We ran r2SCAN with HSE06 band edges on a fluorine interstitial defect (F<sub>i</sub>) in zinc-blende carborundum (remark: a lower state may be missing; a charge may not be stable; a further charge may be stable) and found that its highest stable charge is 1 e and its lowest stable charge is -1 e.

When a surface Mo atom (bonded to 2 O and 10 Mo, and to O of the adsorbate; 1.1 Å below the adsorbate-free surface's top heavy atom) beside intact adsorbed tricarbonyl(2,3-dimethylbutadiene)ruthenium on p(2×1)-O/Mo(110) (0.5 ML, threefold hollow) (coverage 0.89 per nm²) is calculated with r2SCAN+rVV10 (remark: at best metastable, as a reacted form is lower), the shortest bond length Mo-O is 2.04 Å, the longest bond length Mo-O is 2.09 Å, the shortest bond length Mo-Mo is 2.60 Å, the longest bond length Mo-Mo is 3.20 Å and the bond length Mo-O (to the adsorbate) is 2.28 Å.

We ran transition-state theory on r2SCAN+rVV10 (no better than guessing on published processes) on the initial uptake of bis(ethylcyclopentadienyl)ruthenium after the inhibitor butylamine (100 Pa; a layer with a one-molecule gap in each cell wherever it stays) on bare Ru(0001) versus amorphous Si<sub>3</sub>N<sub>4</sub> with 4.3 NH<sub>2</sub> and 4.3 NH per nm² (precursor at 10 Pa) (remark: this method missed its lab check on sticking probabilities; first steps on ideal surfaces, not a film's selectivity; one patch of a glass that a learned potential made; the slab has a lower form; this approach missed its lab check on selectivity; uptake on Ru(0001) may be too high; uptake on Si3N4 is rough) and found that its log10 of the uptake rate on Ru(0001) over that on Si3N4 (150 °C) is 24.2, its log10 of the uptake rate on Ru(0001) over that on Si3N4 (250 °C) is 21.1 and its log10 of the uptake rate on Ru(0001) over that on Si3N4 (350 °C) is 18.1.

We ran r2SCAN-D4/SMD//B3LYP-D4 on the aqueous oxidation of the Si-Si bond of Si(OH)3-SiH3 (a cluster model of silicon) by HO2⁻ (2 further explicit waters, etchant at 1 mol/L, multistep oxidation) (remark: this method missed its lab check) and found that its Gibbs energy of the reactant complex relative to the separated reactants (25 °C) is -16.6 kJ/mol, its Gibbs energy of the first transition state relative to the separated reactants (Si-O forms, 25 °C) is 11.5 kJ/mol, its Gibbs energy of the intermediate relative to the separated reactants (adduct, 25 °C) is -2.1 kJ/mol, its Gibbs energy of the second transition state relative to the separated reactants (Si-O forms, Si-Si breaks, O-O breaks and H transfer, 25 °C) is -11.9 kJ/mol and its Gibbs energy of the product complex relative to the separated reactants (25 °C) is -547.2 kJ/mol.

When TiCl<sub>4</sub> on clean monoclinic ZrO<sub>2</sub>(-111) (coverage 0.75 per nm², intact) is calculated with ωB97M-V//r2SCAN+rVV10 (remark: not checked against measurements), the adsorption energy (negative if bound) is -3.29 eV.

When the reaction Ti(N(CH3)2)* → Ti* + N(CH3)2* on Si-terminated C49-TiSi2(021) (axes a < c < b) is calculated with optB88-vdW//rev-vdW-DF2 (remark: the same calculation in rev-vdW-DF2 missed its lab check), the activation barrier from the adsorbed reactant is 1.42 eV.

We ran r²SCAN on the C49 ZrSi2(001) / 7 atomic planes of N-terminated rock-salt TiN(111) / C49 ZrSi2(001) junction (listed from the bottom up, matched at 4:15:4 surface cells, strained by up to 3.8%, each crystal's close-packed rows turned from the last one's by 5° then 5°) (remark: an idealized interface; a lower structure may exist) and found that its net Bader charge per area of the lower ZrSi2 is 14.0 e/nm², its net Bader charge per area of the TiN is -28.0 e/nm² and its net Bader charge per area of the upper ZrSi2 is 14.0 e/nm².

When CaAg<sub>2</sub>Ge<sub>2</sub> (I4/mmm, tetragonal) ((110) top surface, current along [1-10], single crystal with fully diffuse surfaces) is calculated with r2SCAN + a Boltzmann size-effect model (remark: not checked against measurements; its bulk resistivity comes from a calculation that missed its lab check), the square-wire resistivity at 295 K (5 nm wide) is 54.1 μΩ cm, the square-wire resistivity at 295 K (10 nm wide) is 33.6 μΩ cm and the square-wire resistivity at 295 K (20 nm wide) is 23.3 μΩ cm.

We ran CCSD(T)//ωB97X-D3(BJ) on the H-loss channel forming As(NH<sub>2</sub>)⁻ in DEA to gaseous AsH(NH<sub>2</sub>) (remark: not checked against measurements) and found that its thermochemical threshold energy at 0 K is 2.16 eV.

When an O vacancy with added 2 H near the interface of SiO2 on the polar faces of 4H-SiC (0.9 Å into the amorphous SiO2 from interface 1, the Si face, (0001), of 4H-SiC against SiO2) is calculated with HISS (remark: one site in one model; a metastable level in HSE06; the passivant doesn't stay bonded at the defect; the same calculation in HSE06 missed its lab check), the transition level above valence band of 4H-SiC (+4/+3) is 0.64 eV and the transition level above valence band of 4H-SiC (+2/+1) is 2.75 eV.

We ran RPBE at r2SCAN's lattice on a vacancy–hydrogen defect pair (V<sub>O</sub>–H<sub>i</sub>) in hafnium zirconate (Pc, monoclinic) (polar orthorhombic phase, Hf and Zr in alternate (001) planes, charge -1, at a 4-fold site of O, C1 symmetry, local vibrational mode: the highest of 2) and found that its harmonic wavenumber is 1608 cm-1.

We ran r²SCAN on Li5Sn2 (R-3m) (r2SCAN structure) and found that its ballistic conductance per area (across the (0001) plane) is 0.289 ×10¹⁵ S/m², its ballistic conductance per area (across the (10-10) plane) is 0.315 ×10¹⁵ S/m², its ballistic conductance per area (across the (11-20) plane) is 0.309 ×10¹⁵ S/m² and its ballistic conductance per area (across the (10-11) plane) is 0.317 ×10¹⁵ S/m².

When the reaction P(SiH3)3(g) + Cl* → P(SiH3)2* + SiH3Cl(g) (exchange with a surface group; the two bonds swap partners) at a surface Ge atom next to Si on Cl-covered Si(001)-2×1 (2.36 nm² cell) is calculated with r2SCAN+rVV10 (remark: not checked against measurements), the adsorption energy before reaction (negative if bound) is -0.31 eV, the reaction energy (from the separated reactants to the separated products) is -0.27 eV and the reaction energy (from the separated reactants to the adsorbed products, before desorption) is 0.03 eV.

When a tin atom occupying a hafnium lattice site (SnHf) in baddeleyite-type hafnium(IV) oxide (charge +1, spin 1/2, about C1 symmetry, nucleus: Sn with 7 O at 2.03 to 2.33 Å, part of the defect, 2.16 Å from the atom with the most spin) is calculated with PBEsol on HSE06 geometries, the net spin on the atom (in its Voronoi cell) is -0.004 electrons.

We ran HSE06 on O vacancy with 2 added H atoms near the amorphous HfO<sub>2</sub>/amorphous In<sub>3</sub>GaZn<sub>2</sub>O<sub>8</sub> interface (0.5 Å into the amorphous In3GaZn2O8 from interface 1) (remark: one site in one model; a lower structure may be missing; not checked against measurements) and found that its binding energy (positive if bound) relative to 2 free H atoms (charge +2 before and after) is 5.69 eV.

When the reaction Cl* + H* → HCl(g) (recombinative desorption) at the two atoms of one dimer (Si-Cl and Si-H) on otherwise H-covered 2×1 Si(001) under an in-plane strain of −1.5% (2.29 nm² cell) is calculated with transition-state theory on ωB97M-V//r2SCAN+rVV10 with a CCSD(T) cluster correction (remark: r2SCAN+rVV10 missed its lab check on barriers; the products lie above the transition state; the saddle may be that of another motion), the log10 of the rate constant of crossing the barrier in s⁻¹ (400 °C) is -6.4, the log10 of the rate constant of crossing the barrier in s⁻¹ (600 °C) is -1.5, the log10 of the rate constant of crossing the barrier in s⁻¹ (800 °C) is 1.5 and the log10 of the rate constant of crossing the barrier in s⁻¹ (1000 °C) is 3.6.

When a carbon–vacancy defect pair (CN–VN) in aluminium nitride (charge -1, spin 1/2, about Cs symmetry, nucleus: Al with 2 N at 1.90 Å and 1 C at 1.92 Å, 3.15 Å from the atom with the most spin) is calculated with PBEsol on HSE06 geometries (remark: the isotropic part lacks core polarization), the isotropic ²⁷Al hyperfine coupling a is 169 MHz and the axial ²⁷Al hyperfine coupling b (A∥ = a + 2b) is 10.7 MHz.

When a substitutional potassium dopant (KC) in diamond (carbon) is calculated with r2SCAN with HSE06 band edges (remark: such peaks were too low in GaN), the emission peak if radiative (electron capture at charge +1) is 2.82 eV.

When the gas-phase dissociative ionization e⁻ + Si(CH2SiMe3)(OMe)3 → Si(OMe)3 + CH2SiMe3⁺ (rearranged) + 2 e⁻ is calculated with PBE0-D3(BJ)//ωB97X-D3(BJ) (remark: not checked against measurements), the thermochemical threshold energy at 0 K is 10.45 eV.

We ran rev-vdW-DF2 on adsorbed CH<sub>3</sub>CH(CH<sub>3</sub>)NC(CH<sub>3</sub>)NC(CH<sub>3</sub>)CH<sub>3</sub> on Cu(111) (remark: this method missed its lab check) and found that its adsorption energy (negative if bound) is -1.03 eV and its formation energy (against CH4(g), NH3(g) and H2(g)) is 6.87 eV.

When MoO2Br2 adsorbed on a full inhibitor layer of aniline (bound by aniline → C6H6N* + ½ H2; 4.5 per nm²), less one molecule per cell, on bare TiN(100) slab (1.78 nm² cell, gas at 10 Pa) is calculated with transition-state theory on r2SCAN+rVV10 (remark: not checked against measurements; with estimated vibrations), the log10 of the equilibrium fractional coverage by the intact molecule, ignoring reactions (400 °C) is 0.0.

We ran PBEsol on r2SCAN geometries on Co migration by the vacancy mechanism in HfN (Fm-3m) (on Hf's site, paired with a vacancy of Hf) (remark: the same calculation in r2SCAN missed its lab check) and found that its activation energy of diffusion at a fixed vacancy concentration is 3.01 eV.

When the reaction [C2H3O2]* + Mo(C6H6)2 → [C2H3O2]Mo(C6H6)* + C6H6 at a full inhibitor layer of acetic acid (bound by AcOH + OH* → C2H3O2* + H2O; 3.4 per nm²) on amorphous SiO2 with 4.1 OH per nm² (1.45 nm² cell, gas at 10 Pa) is calculated with transition-state theory on HSE06-D3(BJ)//r2SCAN+rVV10 (remark: not checked against measurements; a structure isn't fully relaxed; from a constrained structure, not a true saddle; one patch of a glass that a learned potential made; the slab has a lower form; with estimated vibrations), the log10 of the net rate per site in s⁻¹, ignoring competing reactions (150 °C) is -18.4, the log10 of the net rate per site in s⁻¹, ignoring competing reactions (250 °C) is -15.0 and the log10 of the net rate per site in s⁻¹, ignoring competing reactions (350 °C) is -12.7.

When the reaction HfCp(OMe)3 → C8H13HfO3* + H* (by C-H scission; HfCp(OMe)3 = (cyclopentadienyl)trimethoxohafnium) at a full inhibitor layer of (dimethylamino)trimethylsilane (bound by SiMe3(NMe2) → SiC5H14N* + ½ H2; 1.9 per nm²), less one molecule per cell, on bare Ru(0001) (1.57 nm² cell) is calculated with optB88-vdW//r2SCAN+rVV10 (remark: not checked against measurements), the reaction energy (from the separated reactants to the adsorbed products) is -2.24 eV.

When Zn on In's site in InGaZnO4 (P2/m) (with its cations ordered, in its lowest form at each charge) is calculated with HSEsol (remark: not checked against measurements), the lowest principal value of the elastic dipole (positive if it expands the crystal) (charge -1, Fermi level at the valence band top) is -6.8 eV, the middle principal value of the elastic dipole (positive if it expands the crystal) (charge -1, Fermi level at the valence band top) is -5.4 eV and the highest principal value of the elastic dipole (positive if it expands the crystal) (charge -1, Fermi level at the valence band top) is -4.3 eV.

When SF4 adsorbed on amorphous Al2O3 with 7.2 OH per nm² (coverage 0.90 per nm², reacted: split into SOF2 (with O from the surface, unbound), HF (with H from the surface, unbound) and F (on Al), 2 S-F bonds opened) is calculated with ωB97M-V//r2SCAN+rVV10 (remark: not checked against measurements; one small patch, and a learned potential made the glass; the surface is metastable, as it has a lower form; other products may be lower), the reactive adsorption energy from the gas (negative if exothermic) is -2.97 eV.

When a wurtzite AlN(0001) film sandwiched between Al-terminated NiAl(001) electrodes under short-circuit conditions (8 cation planes thick, CsCl-type NiAl strained to fit the film, abrupt single-domain model) is calculated with PBEsol on r2SCAN+rVV10 geometries (remark: the same calculation in HSE06 missed its lab check; the electrode is strained by up to 6.0%), the electron barrier (interface that the polarization points away from) is 1.45 eV, the electron barrier (interface that the polarization points toward) is 2.31 eV, the hole barrier (interface that the polarization points away from) is 2.80 eV and the hole barrier (interface that the polarization points toward) is 1.94 eV.

When the gas-phase dissociation FSO3H → SO2F + OH (parent molecule: fluorosulfonic acid) is calculated with r2SCAN-D4//ωB97X-D3(BJ) (remark: not checked against measurements), the bond dissociation energy at 0 K is 3.66 eV.

We ran HSE06 on C40 TaSi2 (P6222) (remark: not checked against measurements) and found that its ballistic conductance per area (across the (0001) plane) is 0.341 ×10¹⁵ S/m², its ballistic conductance per area (across the (10-10) plane) is 0.365 ×10¹⁵ S/m², its ballistic conductance per area (across the (11-20) plane) is 0.382 ×10¹⁵ S/m², its ballistic conductance per area (across the (10-11) plane) is 0.389 ×10¹⁵ S/m² and its ballistic conductance per area (mean over all planes) is 0.381 ×10¹⁵ S/m².

We ran r²SCAN on Cu at the Mo(110)/TiN(111) coincidence interface with N-terminated TiN (one solute atom per 0.98 nm², matched at 14:13 surface cells, rotated by 0.8°, TiN strained by 0.2% and -2.7%) (remark: not checked against measurements; an idealized interface, with no sites tried inside the TiN; the fracture surfaces are metastable) and found that its free-surface segregation energy from a substitutional site in bulk Mo (negative if bound) (solute on the TiN fracture surface) is -1.30 eV.

When the reaction Co(NO)* → Co* + NO* on Co/Si-terminated CoSi(100) precovered with 15.4 Si per nm² (1.17 nm² cell) is calculated with harmonic transition-state theory on RPBE//rev-vdW-DF2 (remark: the surface itself rearranges; the program warned about an electronic state; the layer rearranges into a higher form than its reference, and a lower one may exist), the log10 of the forward rate constant in s⁻¹ (200 °C) is 4.5, the log10 of the forward rate constant in s⁻¹ (300 °C) is 6.1 and the log10 of the forward rate constant in s⁻¹ (400 °C) is 7.1.

We ran ωB97M-V/SMD//B3LYP-D4 on the cleavage of the Ga–O bond in the Ga(OH)<sub>2</sub>(H<sub>2</sub>O)–OZn(OH)(H<sub>2</sub>O)<sub>2</sub> cluster (a model of In, Ga, Zn or Sn oxide, e.g. IGZO or ITO) by aqueous H<sub>3</sub>PO<sub>4</sub> (3 further explicit waters, etchant at 1 mol/L, a path on which the metal first binds the new group) (remark: this method missed its lab check; the metal has fewer neighbors than in many solids, so may react far more easily than its film; the metal may hold too few waters; ωB97M-V's barriers on metals are below measured ones; forms with a further bridge, which can be much lower, were left out) and found that its Gibbs energy barrier at 25 °C (largest rise from the reactants or any minimum reached first) is 45.2 kJ/mol and its log10 of the Eyring rate per bond in s⁻¹ (25 °C, 1 mol/L of etchant) is 4.9.